First-principles data

Sn5Se7 (tin selenide) in P21/m, no. 11, (001)-oriented surface, slab: large; the study of adsorption in HSE06 (starting from r2SCAN's structures); adsorption energy of CO by HSE06 -0.01 eV
melilite-type MnBa2Ge2O7 (001); the study of adsorption in HSE06 (starting from r2SCAN's structures); adsorption energy of CO by HSE06 -0.20 eV; adsorption energy of H2O by HSE06 -0.94 eV; adsorption energy of CO less that of H2O by HSE06 0.74 eV
CuTaF6 (copper tantalum fluoride) in R-3, no. 148, (01-12)-oriented surface; the study of adsorption in HSE06 (starting from r2SCAN+rVV10's structures); adsorption energy of CO by HSE06 -1.05 eV
anti-Ruddlesden-Popper Ca4Sb2O in I4/mmm, (001) surface; the study of adsorption in HSE06 (starting from r2SCAN's structures); adsorption energy of CO by HSE06 -0.33 eV